Relaxed structures from a DFT study of an N vacancy near the interface of Si3N4 on the polar faces of GaN

They can include metastable forms and reference structures, such as a clean host or a free molecule. Learned potentials proposed many of the starting structures, and made any amorphous part.

A periodic cell (Ga75H21N145Si50, charge -1), relaxed in HSE06:
291
Lattice="11.4786 0 0 -0.4415 11.4701 0 -0.2932 -0.2245 23.9293" pbc="T T T"
H 7.283 10.321 0.034
N 10.152 1.256 0.457
N 0.018 6.678 0.498
N 9.139 4.416 0.646
N 6.974 1.978 0.814
N 3.813 2.731 0.85
N 0.731 3.595 0.824
N 6.105 4.993 0.759
N 2.151 8.877 0.849
N 10.527 9.672 0.8
N 4.291 11.096 0.781
N 1.661 0.468 0.888
N 3.027 5.769 0.898
N 8.288 7.381 0.919
N 5.247 8.079 0.919
N 7.418 10.419 1.027
Ga 8.721 2.515 1.258
Ga 10.905 4.927 1.345
Ga 10.116 7.873 1.346
Ga 0.391 1.731 1.412
Ga 5.671 3.184 1.422
Ga 7.823 5.583 1.445
Ga 4.72 6.26 1.446
Ga 1.765 7.041 1.374
Ga 0.829 10.21 1.418
Ga 9.229 11.007 1.356
Ga 6.521 0.283 1.461
Ga 3.363 0.915 1.474
Ga 2.533 4.086 1.517
Ga 3.903 9.347 1.51
Ga 6.983 8.631 1.576
N 10.858 4.955 3.214
N 8.792 2.522 3.268
N 10.078 7.908 3.302
N 9.224 10.989 3.33
N 6.532 0.207 3.409
N 3.48 0.952 3.415
N 0.369 1.822 3.391
N 5.634 3.268 3.376
N 7.826 5.582 3.361
N 4.771 6.314 3.413
N 1.681 7.102 3.354
N 3.903 9.371 3.424
N 0.814 10.148 3.382
N 2.494 3.99 3.464
N 6.984 8.635 3.478
Ga 9.175 4.306 3.948
Ga 1.681 0.487 4.013
Ga 10.123 1.294 4.041
Ga 7.012 2.009 3.967
Ga 6.077 5.037 4.031
Ga 2.976 5.78 4.032
Ga -0.084 6.649 3.986
Ga 8.338 7.354 4.012
Ga 2.114 8.868 4.037
Ga 10.527 9.683 3.995
Ga 7.463 10.45 4.025
Ga 3.874 2.742 4.054
Ga 0.643 3.674 4.127
Ga 5.212 8.079 4.074
Ga 4.346 11.162 4.071
N 7.06 1.973 5.937
N 9.165 4.292 5.899
N -0.081 6.631 5.931
N 1.755 0.387 5.97
N 10.232 1.296 6.005
N 3.981 2.685 5.989
N 6.108 5.024 5.97
N 2.959 5.668 5.996
N 8.339 7.352 5.952
N 5.223 8.053 6.007
N 2.15 8.828 5.982
N 10.541 9.66 5.95
N 7.5 10.425 5.974
N 4.389 11.12 6.012
Ga 11.05 4.724 6.307
Ga 6.595 0.203 6.605
Ga 3.495 0.924 6.631
Ga 8.823 2.503 6.579
Ga 5.715 3.226 6.597
Ga 7.878 5.561 6.559
Ga 4.738 6.239 6.607
Ga 1.707 7.028 6.588
Ga 10.098 7.887 6.596
Ga 7.009 8.625 6.574
Ga 3.906 9.34 6.62
Ga 0.833 10.119 6.627
Ga 9.278 10.965 6.619
Ga 0.643 1.835 6.71
Ga 2.491 3.769 6.688
N 11.052 4.736 8.405
N 8.791 2.479 8.538
N 7.905 5.552 8.499
N 1.739 7.062 8.536
N 10.127 7.884 8.549
N 7.013 8.616 8.521
N 6.575 0.181 8.571
N 3.479 0.94 8.598
N 5.701 3.217 8.555
N 2.633 3.997 8.648
N 4.809 6.269 8.556
N 3.911 9.336 8.563
N 0.843 10.124 8.606
N 9.239 10.895 8.581
N 0.424 1.679 8.693
Ga 9.267 4.288 9.066
Ga -0.038 6.545 9.081
Ga 8.353 7.34 9.111
Ga 5.254 8.06 9.135
Ga 10.116 1.21 9.201
Ga 7.03 1.967 9.188
Ga 3.94 2.721 9.244
Ga 0.863 3.491 9.237
Ga 6.155 4.999 9.154
Ga 3.037 5.781 9.208
Ga 2.149 8.828 9.22
Ga 7.47 10.382 9.183
Ga 4.349 11.118 9.182
Ga 1.745 0.409 9.316
Ga 10.57 9.658 9.278
N 9.233 4.327 11.015
N -0.045 6.608 11.025
N 8.36 7.365 11.03
N 10.081 1.224 11.15
N 6.166 4.969 11.11
N 5.265 8.027 11.078
N 4.305 11.07 11.125
N 7.018 1.946 11.162
N 3.929 2.733 11.204
N 3.028 5.794 11.161
N 2.161 8.814 11.183
N 7.451 10.375 11.159
N 1.755 0.407 11.307
N 0.847 3.518 11.25
N 10.575 9.724 11.32
Ga 10.982 4.851 11.644
Ga 6.505 0.14 11.716
Ga 8.801 2.557 11.682
Ga 7.903 5.604 11.69
Ga 4.821 6.233 11.707
Ga 10.111 7.874 11.712
Ga 7.015 8.569 11.7
Ga 3.948 9.257 11.742
Ga 0.373 1.7 11.847
Ga 5.699 3.206 11.784
Ga 1.684 7.032 11.804
Ga 3.53 0.943 11.877
Ga 2.623 4.04 11.917
Ga 9.148 10.982 11.859
Ga 0.946 10.084 12.012
H 0.221 1.517 13.394
N 6.117 -0.021 13.548
H 3.857 1.123 13.48
N 8.955 2.945 13.541
N 10.805 5.189 13.581
N 8.098 5.762 13.614
N 5.03 6.077 13.607
N 10 7.803 13.617
N 6.986 8.261 13.593
N 1.399 7.12 13.734
N 4.062 8.655 13.743
N 2.954 4.266 13.803
N 9.027 -0.008 13.945
N 5.585 3.123 13.878
H -0.006 4.527 14
N 1.574 9.801 13.968
H 6.55 3.369 14.117
Si 9.164 4.563 14.068
Si 8.405 7.401 14.138
H 4.272 9.59 14.12
Si 5.5 7.588 14.191
Si -0.218 6.825 14.256
Si 4.557 4.629 14.359
H 0.454 2.649 14.456
Si 2.386 8.322 14.477
H 9.325 10.971 14.493
Si 5.579 1.313 14.554
Si 6.963 11.177 14.626
Si 8.835 1.71 14.704
N 0.558 3.387 15.157
N 7.25 1.37 15.272
Si 2.178 3.901 15.269
Si 0.902 10.586 15.257
N 1.526 0.792 15.509
N 9.208 4.318 15.735
N 10.678 10.639 15.677
N 3.365 2.73 15.848
N 8.468 7.848 15.848
N 4.654 0.449 15.902
N 10.1 1.829 15.903
N 5.694 7.639 15.905
N 6.591 10.169 15.93
N -0.393 6.778 16.007
N 4.699 4.821 16.092
Si 10.615 3.451 16.165
N 2.805 8.032 16.169
Si -0.098 0.798 16.275
Si 3.023 1.168 16.281
H 9.051 5.107 16.346
N 1.945 5.246 16.402
Si 7.038 8.581 16.433
Si 9.804 7.576 16.89
Si 4.377 7.92 16.897
N 1.288 10.019 16.898
Si 5.27 10.859 16.915
Si 4.526 3.33 16.982
H 6.396 2.031 17.055
Si 0.486 5.743 17.148
Si 3.44 5.385 17.203
Si -0.363 10.194 17.298
N 4.246 9.568 17.521
N 11.062 4.208 17.606
Si 2.512 9.155 17.595
N 5.678 2.341 17.714
H 6.807 6.049 17.831
N 2.586 1.348 17.925
N 10.297 8.91 17.93
N -0.148 0.31 18
N 9.396 6.428 18.083
N 4.059 6.692 18.098
N 7.08 8.764 18.15
N 6.833 0.115 18.175
N 3.491 3.994 18.201
H 2.04 0.608 18.338
N 0.596 6.745 18.577
H 8.729 2.139 18.681
Si 7.923 5.991 18.789
Si 2.669 2.721 18.939
Si 7.359 10.358 18.875
Si 10.052 3.889 19.042
N 9.646 2.207 19.112
Si 5.888 1.274 19.151
N 8.344 4.425 19.331
N 2.107 8.843 19.328
Si 10.361 0.684 19.419
Si 10.562 6.513 19.369
N 8.969 10.672 19.491
Si 10.098 9.296 19.629
Si 6.492 8.123 19.714
Si 4.267 6.273 19.819
Si 1.596 7.262 19.925
N 4.968 -0.07 19.956
N 1.296 3.027 19.964
N 3.813 2.283 20.116
N 10.924 4.976 20.063
N 5.411 4.898 20.168
N 7.487 6.855 20.238
N 2.555 5.858 20.26
N 9.881 7.774 20.307
N 4.886 7.923 20.266
N 6.63 9.752 20.314
N 6.388 2.479 20.358
Si 7.092 4.05 20.427
N 2.131 0.318 20.505
Si 1.116 4.655 20.606
N -0.033 9.89 20.573
Si 1.713 10.062 20.57
Si 3.764 0.727 20.808
Si 4.885 3.359 20.759
Si 4.773 9.741 20.802
N 10.982 0.932 21.137
Si 1.122 1.601 21.055
H -0.391 10.703 21.089
N 0.685 7.362 21.521
Si 8.679 7.366 21.461
H 0.145 8.224 21.474
N 3.132 9.891 21.666
Si 7.251 10.089 21.916
N 8.366 0.272 22.163
N 7.337 4.311 22.157
N 0.759 4.834 22.309
N 9.531 6.02 22.336
N 8.184 8.735 22.312
N 4.499 3.63 22.412
N 5.52 10.15 22.398
H 7.567 0.808 22.517
N 4.058 0.941 22.482
Si 9.801 1.259 22.519
N 1.662 2.306 22.535
N 10.107 3.034 22.509
H 5.462 6.117 22.553
Si -0.18 6.245 22.626
Si 8.944 4.394 22.817
Si 5.762 4.723 22.942
Si 0.365 3.359 23.038
Si 4.045 10.832 22.964
Si 3.407 2.41 23.059
H 10.173 9.448 23.711
H 7.94 7.328 23.841
H 4.993 7.897 23.83
H 1.911 8.66 23.759

A periodic cell (Ga75H21N145Si50, charge -2, net moment 1 μB), relaxed in HSE06:
291
Lattice="11.4786 0 0 -0.4415 11.4701 0 -0.2932 -0.2245 23.9293" pbc="T T T"
H 7.263 10.315 0.03
N 10.148 1.242 0.433
N 0.024 6.672 0.491
N 9.141 4.407 0.641
N 1.679 0.446 0.838
N 6.973 1.973 0.811
N 3.813 2.726 0.85
N 0.732 3.583 0.815
N 6.112 4.984 0.764
N 2.159 8.867 0.843
N 10.53 9.66 0.793
N 4.296 11.091 0.781
N 3.032 5.757 0.89
N 8.293 7.368 0.921
N 5.25 8.073 0.916
N 7.415 10.411 1.02
Ga 8.721 2.51 1.265
Ga 0.394 1.697 1.381
Ga 5.669 3.177 1.435
Ga 10.909 4.915 1.35
Ga 4.723 6.253 1.449
Ga 1.772 7.033 1.374
Ga 10.123 7.863 1.355
Ga 0.835 10.201 1.412
Ga 9.23 10.994 1.352
Ga 6.524 0.28 1.469
Ga 3.36 0.909 1.475
Ga 2.528 4.08 1.527
Ga 7.833 5.571 1.461
Ga 3.907 9.342 1.514
Ga 6.987 8.621 1.577
N 10.868 4.953 3.208
N 0.357 1.766 3.329
N 8.791 2.522 3.267
N 1.689 7.1 3.346
N 10.084 7.9 3.304
N 9.216 10.973 3.319
N 6.531 0.207 3.414
N 3.475 0.955 3.412
N 5.629 3.266 3.385
N 7.841 5.569 3.375
N 4.784 6.312 3.407
N 3.908 9.373 3.426
N 0.816 10.137 3.372
N 2.489 3.989 3.464
N 6.989 8.627 3.475
Ga 1.674 0.477 4.012
Ga 10.119 1.281 4.031
Ga 7.012 2.013 3.977
Ga 9.211 4.298 3.975
Ga 6.086 5.035 4.04
Ga 2.983 5.781 4.037
Ga -0.073 6.635 3.992
Ga 8.346 7.346 4.019
Ga 2.116 8.863 4.04
Ga 10.528 9.677 3.994
Ga 7.461 10.443 4.027
Ga 3.858 2.75 4.07
Ga 5.217 8.078 4.077
Ga 4.341 11.168 4.077
Ga 0.631 3.61 4.151
N 7.043 1.991 5.945
N 9.232 4.294 5.924
N -0.066 6.663 5.93
N 1.751 0.377 5.965
N 10.178 1.259 5.988
N 3.927 2.731 6.006
N 6.132 5.032 5.979
N 3.02 5.742 5.984
N 8.345 7.352 5.959
N 5.238 8.081 6.008
N 2.156 8.842 5.984
N 10.536 9.665 5.95
N 7.484 10.421 5.976
N 4.378 11.147 6.018
Ga 11.193 4.716 6.334
Ga 6.59 0.215 6.603
Ga 3.47 0.958 6.631
Ga 0.603 1.85 6.639
Ga 8.826 2.511 6.575
Ga 5.685 3.241 6.597
Ga 7.917 5.549 6.563
Ga 4.77 6.267 6.606
Ga 1.722 7.039 6.585
Ga 10.107 7.889 6.595
Ga 7.015 8.627 6.577
Ga 3.908 9.359 6.617
Ga 0.831 10.121 6.625
Ga 9.26 10.956 6.615
Ga 2.402 3.876 6.699
N 8.789 2.483 8.543
N 11.043 4.747 8.462
N 7.907 5.556 8.508
N 1.743 7.071 8.542
N 7.017 8.619 8.528
N 6.574 0.186 8.575
N 3.477 0.95 8.605
N 5.7 3.224 8.56
N 4.816 6.28 8.562
N 10.13 7.888 8.555
N 3.914 9.344 8.566
N 0.844 10.129 8.611
N 9.237 10.896 8.585
N 0.419 1.682 8.686
N 2.64 4.008 8.682
Ga 9.267 4.291 9.076
Ga -0.034 6.549 9.088
Ga 8.358 7.343 9.113
Ga 5.258 8.069 9.136
Ga 10.119 1.215 9.195
Ga 7.03 1.974 9.183
Ga 3.938 2.732 9.242
Ga 0.863 3.492 9.228
Ga 6.157 5.006 9.151
Ga 3.041 5.791 9.211
Ga 2.151 8.835 9.217
Ga 7.47 10.386 9.181
Ga 4.346 11.128 9.175
Ga 1.736 0.422 9.305
Ga 10.57 9.662 9.274
N 9.226 4.329 11.032
N -0.043 6.618 11.038
N 8.362 7.369 11.037
N 6.166 4.975 11.113
N 5.267 8.035 11.084
N 4.306 11.076 11.125
N 10.079 1.228 11.152
N 7.017 1.949 11.165
N 3.932 2.737 11.215
N 3.029 5.805 11.171
N 2.163 8.821 11.188
N 7.452 10.378 11.162
N 1.76 0.415 11.317
N 0.846 3.518 11.263
N 10.577 9.729 11.325
Ga 10.982 4.854 11.637
Ga 6.507 0.142 11.713
Ga 8.799 2.558 11.685
Ga 7.902 5.608 11.692
Ga 4.822 6.239 11.707
Ga 10.113 7.88 11.715
Ga 7.017 8.574 11.701
Ga 3.948 9.263 11.74
Ga 0.371 1.706 11.848
Ga 5.703 3.213 11.784
Ga 1.685 7.039 11.807
Ga 3.536 0.951 11.861
Ga 2.621 4.045 11.912
Ga 9.15 10.987 11.85
Ga 0.946 10.091 12.008
H 0.209 1.512 13.397
N 6.111 -0.04 13.543
H 3.926 1.15 13.496
N 8.951 2.945 13.547
N 10.803 5.192 13.583
N 8.096 5.765 13.621
N 5.028 6.08 13.61
N 9.999 7.807 13.623
N 6.986 8.263 13.598
N 1.398 7.124 13.741
N 4.061 8.655 13.748
N 2.953 4.266 13.805
N 5.584 3.131 13.876
N 9.018 -0.004 13.952
H -0.008 4.53 13.996
N 1.578 9.804 13.973
H 6.548 3.367 14.127
Si 9.163 4.564 14.067
Si 8.405 7.402 14.139
H 4.273 9.591 14.121
Si 5.5 7.59 14.192
Si -0.22 6.826 14.256
Si 4.557 4.629 14.356
Si 5.539 1.301 14.525
H 0.448 2.649 14.451
Si 2.386 8.325 14.48
H 9.316 10.973 14.494
Si 6.953 11.181 14.626
Si 8.82 1.71 14.705
N 0.555 3.382 15.158
N 7.229 1.371 15.261
Si 2.176 3.898 15.267
Si 0.9 10.585 15.259
N 1.52 0.792 15.511
N 9.206 4.32 15.736
N 10.676 10.636 15.679
N 3.36 2.725 15.848
N 4.642 0.438 15.901
N 10.091 1.828 15.906
N 5.693 7.637 15.907
N 8.467 7.85 15.851
N 6.586 10.169 15.932
N -0.395 6.778 16.009
N 4.696 4.817 16.091
Si 10.61 3.449 16.162
N 2.803 8.031 16.174
Si -0.105 0.797 16.273
Si 3.018 1.163 16.283
H 9.056 5.111 16.346
N 1.943 5.242 16.403
Si 7.035 8.581 16.432
Si 9.803 7.576 16.89
Si 4.375 7.918 16.899
N 1.288 10.021 16.902
Si 5.265 10.857 16.913
H 6.384 2.018 17.041
Si 4.524 3.326 16.977
Si 0.484 5.741 17.147
Si 3.439 5.381 17.201
Si -0.364 10.194 17.3
N 4.245 9.564 17.526
N 11.059 4.206 17.604
Si 2.511 9.153 17.597
N 5.674 2.335 17.707
H 6.807 6.048 17.829
N 2.583 1.345 17.927
N 10.297 8.909 17.931
N -0.151 0.31 17.999
N 9.395 6.428 18.084
N 4.058 6.687 18.097
N 7.079 8.762 18.149
N 6.831 0.113 18.174
N 3.491 3.99 18.198
H 2.038 0.606 18.341
N 0.595 6.743 18.575
H 8.727 2.139 18.675
Si 7.923 5.99 18.788
Si 2.668 2.719 18.938
Si 7.355 10.356 18.874
Si 10.05 3.888 19.039
Si 5.885 1.273 19.148
N 9.642 2.205 19.108
N 8.342 4.423 19.328
N 2.105 8.84 19.328
Si 10.358 0.683 19.417
Si 10.562 6.512 19.37
N 8.967 10.671 19.488
Si 10.096 9.295 19.629
Si 6.491 8.121 19.714
Si 4.267 6.269 19.818
Si 1.595 7.259 19.925
N 4.965 -0.071 19.953
N 1.294 3.025 19.958
N 3.813 2.281 20.115
N 10.923 4.974 20.059
N 5.409 4.895 20.164
N 7.485 6.853 20.236
N 2.555 5.854 20.257
N 9.88 7.773 20.306
N 4.885 7.919 20.265
N 6.626 9.75 20.311
N 6.386 2.478 20.352
Si 7.091 4.048 20.426
N 2.13 0.316 20.502
Si 1.114 4.652 20.605
N -0.035 9.889 20.572
Si 1.712 10.059 20.57
Si 3.763 0.725 20.808
Si 4.884 3.357 20.761
Si 4.771 9.741 20.801
N 10.981 0.929 21.13
Si 1.12 1.599 21.052
H -0.391 10.704 21.086
N 0.685 7.358 21.515
Si 8.679 7.364 21.461
H 0.145 8.221 21.472
N 3.131 9.889 21.663
Si 7.248 10.089 21.913
N 8.358 0.274 22.144
N 7.339 4.306 22.154
N 0.758 4.831 22.303
N 9.53 6.018 22.331
N 8.183 8.736 22.303
N 4.502 3.626 22.412
N 5.517 10.148 22.394
H 7.562 0.808 22.509
N 4.059 0.938 22.479
Si 9.795 1.256 22.516
N 1.665 2.307 22.526
N 10.107 3.032 22.497
H 5.467 6.106 22.556
Si -0.179 6.242 22.63
Si 8.945 4.389 22.818
Si 0.365 3.355 23.035
Si 5.767 4.714 22.951
Si 4.044 10.83 22.969
Si 3.408 2.406 23.063
H 10.176 9.433 23.705
H 7.944 7.304 23.843
H 4.993 7.893 23.828
H 1.924 8.652 23.754
